DFT results

DFT (r2SCAN) run on SrNi6Cu6 (space group Immm) finished: energy of formation = 0.0 eV/atom